Calculated properties

Mo$_{2}$S$_{3}$Se, 2D sheet, ε$_{biax}$ = +1.6% in plane | LDA | mean nearest-neighbour distance: 2.403 Å | vertical height h between the lowest and highest atoms: 3.219 Å | minimum distance from Mo to its nearest neighbors: 2.378 Å | longest Mo bond length in the first coordination shell: 2.509 Å
GeO$_{2}$Sn (space group #99) | rev-vdW-DF2 | lowest optical-branch frequency at the BZ center (negative for an imaginary mode): 70.28 cm^-1
AuBi$_{2}$Cu$_{5}$Sn$_{4}$ (space group #8) | r2SCAN | minimum distance from Au to its nearest neighbors: 2.564 Å | longest Au bond length in the first coordination shell: 3.048 Å
GaNbO4 (space group Pmc21), +0.75% shear strain between [100] and [010] | PBEsol (remark: doubtful) | electron effective mass: 2.38 m_0
AlN$_{5}$Sc$_{4}$ (space group #87), +1.5% [001] uniaxial strain, lateral dimensions fixed | PBEsol | mean nearest-neighbour distance: 2.155 Å | minimum distance from Sc to its nearest neighbors: 2.183 Å | longest Sc bond length in the first coordination shell: 2.266 Å
NTi | r2SCAN | density of states N(E) averaged over approximately E$_{F}$ ± 0.2 eV: 0.409 states/eV per atom | Fermi velocity averaged over the Fermi surface: 7.289 10⁵ m/s
AuCrTe2 (space group P-3m1) | rSCAN | calculated band gap E$_{g}$: 0.00 eV
CsGeI3 (space group R3m), -0.5% biaxial strain in the (11-20) plane | PBEsol | harmonic mean of the directional hole effective masses: 0.142 m_0 | strain energy per atom: 0.173 meV/atom | direction-averaged in-plane stress σ$_{ip}$ (positive for tension): -0.136 GPa
Ca3Ag3PBi2 (space group P-6) | LDA (remark: doubtful) | elastic stiffness coefficient c$_{44}$: 38.68 GPa | Poisson's ratio (Voigt–Reuss–Hill average): 0.290 | longitudinal acoustic velocity (polycrystalline average): 3.894 km s⁻¹ | v$_{t}$ (polycrystal): 2.117 km s⁻¹ | Debye temperature from elastic constants: 248.9 K
As$_{3}$In$_{4}$Sb (space group #25) | PBE | formation energy from the elements: -0.21 eV per atom
As$_{3}$B$_{4}$Sb (space group #8), under biaxial strain of -3% in the (001) plane | PBEsol | lowest optical-branch frequency at the BZ center (negative for an imaginary mode): 107.9 cm^-1
BiO$_{3}$V (space group #160) | PBEsol | average volume per atom: 12.2 Å³ per atom